vdW-DF-cx run on BiSbS3, substitutional Sn on the Bi site (SnBi) in a sheet, substituted fraction x = 1/4 finished: work function = 5.54 eV
PBEsol run on CoFe (space group Cmmm), (100) surface, 4.2 Å film finished: work function = 4.08 eV
PBEsol run on TaWTeS3, 2D sheet (remark: doubtful) finished: work function = 5.10 eV
LDA run on Re3Co(10-10) slab (space group P63/mmc, #194), t_film = 13.8 Å finished: work function = 5.04 eV
PBEsol run on MnP-type NiSi (space group Pnma), (100) surface, 10.2 Å film finished: work function = 4.87 eV [lab value: NiSi (Pnma): work function = 4.84 eV]
PBEsol run on PtNiSi2(100) slab (space group Pmn21, #31), t_film = 3.5 Å finished: work function = 4.72 eV
LDA run on HfSTe (space group P3m1, #156), 2D sheet, layer count 1 (remark: doubtful) finished: work function = 5.00 eV
PBEsol run on rutile CrO2(100) slab (space group P42/mnm, #136), t_film = 4.4 Å finished: work function = 5.74 eV
r²SCAN run on ZrPtSi(001) slab (space group Pnma, #62), t_film = 3.8 Å finished: work function = 3.55 eV
WC run on ZrTiSi2 (space group Pmn21), (100) surface, 5.6 Å film finished: work function = 3.94 eV
PBE run on PdAgCuIn(11-20) slab (space group P3m1, #156), t_film = 4.6 Å finished: work function = 4.31 eV
r2SCAN+SOC run on hcp Re(11-20) slab, t_film = 9.7 Å finished: work function = 4.50 eV [lab value: work function = 5.08 eV (single crystal, (11-20) face, clean surface, field emission)]